| Crystal | Space group | System | Functional | Result |
|---|---|---|---|---|
| RbIF4 | I4/mcm | - | HSE06 hybrid DFT | calculated smallest valence-to-conduction band separation at the same k-point 4.62 eV |
| Na4GaAl2Si3O12Br | Cc | - | r2SCAN meta-GGA | net spin moment 0.00 μ_B/atom |
| Na2Sr3P4 | P2_1/c | - | r2SCAN's bands fitted to HSE06's (with spin-orbit coupling) | bandgap of the input band structure (HSE06 with SOC) 1.57 eV |
| CuZr4S8 | P3m1 | - | r2SCAN meta-GGA | net spin moment 0.00 μ_B/atom |
| 1T-TiS2 | - | - | r2SCAN, intrinsic part, bands filled at 300 K | σSH (r2SCAN, spin ∥ spin current) 2 ħ/e S/cm; spin-Hall conductivity (SHC) at the r²SCAN level 2 ħ/e S/cm |
| Li4TiO4 | Cmcm | - | r2SCAN+rVV10 | lowest optical phonon frequency 110 1/cm; highest zone-centre vibrational frequency including the LO shift 865 1/cm |
| CuMgInTe3 | Cm | temperature: 300, mass of: Te, mass: 300.0 | Boltzmann equation in the hybrid HSE06, with Te's mass set to 300 | direction-averaged lattice thermal conductivity κ_lat at 300 K from the HSE06 phonon BTE with one element's atomic mass altered 6.64 W/mK; κL along the highest-κL direction with one element's mass modified (BTE, HSE06, 300 K) 7.65 W/mK; phonon thermal conductivity κph in the lowest-κ direction at 300 K, from the Boltzmann equation with the HSE06 hybrid functional and a modified mass for one element 5.90 W/mK; lattice thermal conductivity anisotropy ratio κ_max/κ_min at 300 K (BTE, HSE06, one element's mass changed) 1.30; HSE06-BTE mean phonon thermal conductivity κph at 300 K with no isotope disorder and the mass of one element substituted 6.80 W/mK; mean frequency-normalised phonon broadening at 300 K from HSE06 Boltzmann transport with one element's atomic mass artificially changed 2.91 % |
| Hf2Se3 | Cc | - | r2SCAN meta-GGA | shear modulus 47 GPa; modulus of elasticity in tension 116 GPa |
| ZnO | F-43m | - | HSE06 hybrid DFT | lattice thermal conductivity (LTC) along the highest-LTC direction, HSE06-BTE, 300 K 59.58 W/mK; HSE06 gain in phonon thermal conductivity at 300 K on removing isotope scattering 12.2 % |
| Mn3WO6 | R-3 | - | HSE06 hybrid DFT | calculated band gap Eg 2.75 eV |
| HoIrSi2 | Cmcm | (021) face | r2SCAN meta-GGA | surface energy per unit area 1.53 J/m2 |
| Zn3In2Te6 | R3 | - | AMSET without the carriers' screening of phonons (r2SCAN's bands fitted to HSE06's, with spin-orbit coupling) | AMSET-calculated hole mobility μh at 900 K 15 cm²/Vs; (S²σ)_max for hole doping (AMSET, T = 900 K) 13.7 μW/(cm K²); S (AMSET, p = 10¹⁹ cm⁻³, T = 900 K) 429 μV K⁻¹; figure of merit zT at 900 K and optimal hole doping, using an assumed value of κl 0.81; AMSET hole mobility along the second-best axis at 900 K 15 cm²/Vs; 1/τ_POP (holes, pure crystal, 900 K) 154.0 per ps |